Computed values

InFeF6 (space group P-1) | DFT-r2SCAN (remark: doubtful) | hole mass (harmonic mean over directions): 2.034 m_e